Calculated properties

## uncharged aqueous species [Ti(C4H4O6)(OH)2(H2O)2], distorted octahedral, singlet, ligand bound by 1 alcohol O and 1 carboxyl O, protonated at alcohol O and carboxyl O; ligand, in any protonation state: L-tartrate
B3LYP-D4/C-PCM with no outer waters results
length of the O–H bond to the most positive H atom: 0.972 angstrom
vibrational ZPE: 441.5 kJ/mol
titanium coordination number (CN): 6

## amorphous In-Ga mixed oxide with a molar In-to-Ga ratio of 1:2, O atom (bonded to 3 Ga; 3.81 Å from the defect) (the lower in coupling of 2 such) at an O vacancy holding two H (charge 0; as two H on metals; the missing O was bonded to 4 Ga; nearest metals Ga at 1.6 Å, Ga at 2.1 Å, Ga at 2.3 Å, Ga at 2.3 Å and Ga at 3.2 Å)
DFT (r2SCAN) results
remark: such values missed their lab check; a learned potential made the glass
¹⁷O quadrupolar coupling constant C_Q: 5.45 MHz
EFG tensor asymmetry: 0.67

## gas-phase ligand exchange via proton transfer NbCl5 + (CH3)2NNH2 → Nb(CH3N(CH3)NH)Cl4 + HCl
transition-state theory with Eckart tunneling on ωB97M-V//ωB97X-D3(BJ) results
remark: this method missed its lab check on rates; overstated, as the saddle lies below the reactants
log₁₀ reaction probability per collision (100 °C, high-pressure limit): -4.0
log₁₀ reaction probability per collision (200 °C, high-pressure limit): -4.4
log₁₀ reaction probability per collision (300 °C, high-pressure limit): -4.7
log₁₀ reaction probability per collision (400 °C, high-pressure limit): -4.8

## BeBr⁺ + Br + 2e⁻ channel in electron ionization of gaseous BeBr2
r2SCAN-D4//ωB97X-D3(BJ) results
remark: not checked against measurements
thermodynamic threshold (T = 0 K): 13.36 eV

## non-crystalline In–Ga–Zn oxide with [In]:[Ga]:[Zn] = 3:1:2, Ga atom (bonded to 5 O; 2.43 Å from the defect) at an O vacancy holding one H (charge +1; as H on metal; the missing O was bonded to 2 In and 1 Ga; nearest metals In at 2.0 Å, In at 2.4 Å, Ga at 2.4 Å, Ga at 3.2 Å and Zn at 3.5 Å)
DFT (r2SCAN) results
remark: such values missed their lab check; a learned potential made the glass
⁷¹Ga QCC (C_Q): 19.6 MHz
EFG tensor asymmetry: 0.77

## cubic diamond (C), substitutional Be atom (BeC)
DD-RSH-CAM results
highest stable defect charge state: 1 e
lower end of the stable charge-state range: -2 e

## Si-O bond breaking by OH⁻(aq) in SiO2 modeled as a Si(OH)3-OSiH3 cluster, with 2 extra explicit water molecules and 1 M etchant, via an associative route
B3LYP-D4/C-PCM results
remark: this method missed its lab check
Gibbs free energy increase at 25 °C between the two points that define the ωB97M-V barrier: 63.8 kJ/mol

## Al-doped 4H-SiC (P6₃mc, 1.3×10²¹ cm⁻³, 2.78% of C sites substituted), periodically repeated neutral dopants, k site coordinated by 4 Si, r2SCAN lattice constants of the pristine host, site symmetry 3m, no SOC
DFT (r2SCAN) results
remark: not checked against measurements; another form is close in energy, and other methods may prefer it
total magnetization per dopant atom: 0.99 μ_B
local magnetic moment of Al: 0.14 μ_B
magnetic moment μ_NN on the neighbors of Al: 0.20 μ_B

## (11-20) 180° domain wall in wurtzite Al0.833Y0.167N, armchair-type inversion domain boundary, one disorder realization with 240 sites
LDA on r2SCAN+rVV10 geometries results
remark: not checked against measurements
domain wall energy: 246 mJ/m²
mean domain-wall motion barrier (rigid planar wall, one step): 231 mJ/m²

## interstitial H near the interface of nitrided SiO2 on 4H-SiC(11-20), 5.3 Å into the 4H-SiC from interface 2, bonded to 1 C + 1 Si at charge +1, bonded to 4 Si at charge -1
HISS results
remark: one site in one model; a metastable level in HSE06; its depth differs with its charge; the same calculation in HSE06 missed its lab check
0/-1 CTL referenced to the 4H-SiC VBM: 1.51 eV

## gas-phase dissociative ionization e⁻ + SnMe(CF3) → SnMe + CF3⁺ + 2 e⁻
B2GP-PLYP-D3(BJ)//ωB97X-D3(BJ) results
remark: not checked against measurements
thermodynamic threshold (T = 0 K): 11.50 eV

## Mo(110) (clean) vs. a-SiO2 (4.1 OH nm⁻²), initial uptake of Mo(C6H6)2 after the inhibitor acetic acid (100 Pa; a full layer wherever it stays), precursor partial pressure 10 Pa
transition-state theory on r2SCAN+rVV10 (no better than guessing on published processes) results
remark: this method missed its lab check on sticking probabilities; first steps on ideal surfaces, not a film's selectivity; one patch of a glass that a learned potential made; the limits are for a further step that takes 1 s or no time; the slab has a lower form; this approach missed its lab check on selectivity; uptake on SiO2 is rough
lower limit of log_10[R_uptake(Mo(110))/R_uptake(SiO2)] at 150 °C: 3.9
upper estimate of log10 of the uptake rate on Mo(110) relative to SiO2 at 150 °C: 21.1

## wurtzite GaN with 16.7% Zn and 16.7% Ti on the cation sublattice, (0001) epitaxial film, +2% biaxial strain, alloy modeled by one Ga32Zn8Ti8N48 SQS
r2SCAN+rVV10 results
average Z*_Born(Ga) for directions perpendicular to c: 2.77 e
mean Z*_zz of Ga (z ∥ c): 2.89 e
average Z*_Born(Zn) for directions perpendicular to c: 1.98 e
mean Z*_zz of Zn (z ∥ c): 2.10 e
average Z*_Born(Ti) for directions perpendicular to c: 3.55 e
mean Z*_zz of Ti (z ∥ c): 4.03 e

## amorphous In-Ga mixed oxide with a molar In-to-Ga ratio of 1:1, O atom (bonded to 4 In; 2.71 Å from the defect) at an O vacancy (charge +2; the missing O was bonded to 3 In; nearest metals In at 1.9 Å, In at 2.3 Å, In at 2.4 Å, In at 3.1 Å and Ga at 3.2 Å)
LAK on r2SCAN geometries results
remark: such values missed their lab check; a learned potential made the glass
¹⁷O quadrupolar coupling constant C_Q: 2.51 MHz

## amorphous Ga-Zn oxide (Ga:Zn = 2:1), O atom (bonded to 2 Ga and 1 Zn; 2.82 Å from the defect) at interstitial H (charge -1; as a hydroxyl; nearest metals Ga at 2.4 Å, Ga at 2.4 Å, Ga at 2.5 Å, Ga at 2.5 Å and Ga at 2.6 Å)
DFT (r2SCAN) results
remark: not checked against measurements; a learned potential made the glass; metals trap two of the electrons, and in HSE06 such forms are almost never as stable as charge +1; without the cell's charged background, about 0.2 eV higher per unit of positive charge; with the core hole its sign may differ
initial-state ΔBE(O 1s) vs. the O mean in the defect-free film: -0.69 eV
initial-state ΔBE(O 1s) vs. the same atom without the defect: -0.61 eV

## the gas-phase ion-pair formation e⁻ + CoBr(CO)2 → CoBr(CO)⁻ + CO⁺ + e⁻
B2GP-PLYP-D3(BJ)//ωB97X-D3(BJ) results
remark: not checked against measurements
thermodynamic threshold (T = 0 K): 13.67 eV